[DFT (PBEsol)] HfNi3 intermetallic (P63/mmc, hexagonal), substitutional Zr on the Hf site (Zr_{Hf}), 1 in 6 (remark: doubtful: it includes the strain energy of another functional's geometry): energy of substitution = 0.22 eV
[DFT (PBE)] InAl3O6 (R3), Zr substituting for Al (site 1 of 3), 1 in 12: energy of substitution = 0.99 eV
[DFT (PBE)] aluminum vanadium carbide (AlVC2) (P3m1, trigonal), substitutional Ti on the vanadium site (Ti_{V}) (5-fold site), under +2% of biaxial strain in the (0001) plane (on the ordered crystal's own axes), 1 in 8 (remark: doubtful: it includes the strain energy of another functional's geometry): energy of substitution = -0.55 eV
[r2SCAN+rVV10] rubidium manganese sulfide (Rb2MnS2) (Ibam, orthorhombic), substitutional Au on the Mn site (Au_{Mn}), 1 in 6 (remark: not the ground state; doubtful: it includes the strain energy of another functional's geometry): energy of substitution = 2.39 eV
[DFT (PBEsol)] Pb3SnSeTe3 (P4/mmm), Bi substituting for Pb (next to 1 Se and 5 Te), 1 in 12 (remark: doubtful: it includes the strain energy of another functional's geometry): energy of substitution = 0.58 eV
[PET-OMat-S (machine-learned potential)] GeSb2Se4 (R3m, rhombohedral), substitutional As on the Se site (As_{Se}) (next to 3 Ge), 1 in 16 (remark: doubtful: it includes the strain energy of another functional's geometry): energy of substitution = 1.04 eV
[vdW-DF] scandium aluminum nitride (Sc5AlN6) (C2/m, monoclinic), substitutional Hf on the Sc site (Hf_{Sc}) (site 1 of 3), 1 in 15 (remark: doubtful: it includes the strain energy of another functional's geometry): energy of substitution = -0.02 eV
[DFT (PBEsol)] SiC (P3m1, trigonal), substitutional P on the C site (P_{C}) (site 4 of 5), 1 in 20 (remark: doubtful): energy of substitution = 2.48 eV
[DFT-LDA] HfZrSe3S3 (Pm, monoclinic), substitutional As on the S site (As_{S}) (site 3 of 3), 1 in 12 (remark: doubtful: it includes the strain energy of another functional's geometry): energy of substitution = 2.27 eV
[WC] CuO (P42/mmc), H substituting for O, 1 in 16 (remark: doubtful: it includes the strain energy of another functional's geometry): energy of substitution = 1.84 eV
[DFT-LDA] WSSe (P-6m2, hexagonal), substitutional vanadium on the W site (next to 6 S), 1 in 8 (remark: doubtful: it includes the strain energy of another functional's geometry): energy of substitution = -0.26 eV
[PET-OMat-S (machine-learned potential)] zinc blende AlN, substitutional Cd on the Al site (Cd_{Al}), 1 in 27: energy of substitution = 5.45 eV
[DFT (PBE)] CuAlGe2P4 (I-4, tetragonal), substitutional Zn on the Al site (Zn_{Al}), 1 in 4: energy of substitution = 0.86 eV
[RPBE] GeSi5 (P-1), Sb substituting for Ge, 1 in 4 (remark: doubtful: it includes the strain energy of another functional's geometry): energy of substitution = 0.95 eV
[MACE-MPA-0 (machine-learned potential)] Ti3HfCN3 (R3m, rhombohedral), substitutional Nb on the Ti site (Nb_{Ti}) (site 1 of 3), under +4.5% of biaxial strain in the (0001) plane, 1 in 12: energy of substitution = 1.37 eV
[r2SCAN meta-GGA] titanium tantalum niobium nitride (TiTaNb2N4) (P3m1, trigonal), substitutional Bi on the Ta site (Bi_{Ta}), 1 in 4: energy of substitution = 7.54 eV